Within r²SCAN, Cu3HfO5 (P21) is found to have a heat of formation of -1.7 eV atom⁻¹.
cubic Cu₂O₄Se was studied in r²SCAN+rVV10, where its heat of formation equals -0.8 eV atom⁻¹.
Zn2FeV3O11 (P-1) was studied in r²SCAN+U, where its heat of formation equals -2.1 eV atom⁻¹.
Within r²SCAN, Ni2Pd6Te (C2/m) is found to have a heat of formation of -0.1 eV atom⁻¹.
Within r²SCAN+rVV10, monoclinic BeGeW₂Te₆ (P2₁, No. 4) is found to have a heat of formation of -0.1 eV atom⁻¹.
orthorhombic PdOsLu (Imma, No. 74) was studied in r²SCAN, where its heat of formation equals -0.5 eV atom⁻¹.
orthorhombic W₂ScGe (Pmma, No. 51) was studied in r²SCAN, where its heat of formation equals -0.4 eV atom⁻¹.
Sr3RuSb3 (P63/mcm) was studied in r²SCAN, where its heat of formation equals -0.7 eV atom⁻¹.
Within r²SCAN+U, monoclinic CrAl₂Cu₃O₆ (C2/m, No. 12) is found to have a heat of formation of -2.2 eV atom⁻¹.
Within r²SCAN, hexagonal In₂BaGe₆As₂ (P6₃/mmc, No. 194) is found to have a heat of formation of -0.3 eV atom⁻¹.
W2AlB2 (Cmmm) was studied in GGA-PBEsol, where its heat of formation equals -0.3 eV atom⁻¹.
BaMo2O7 (Cmc21) was studied in r²SCAN, where its heat of formation equals -2.5 eV atom⁻¹.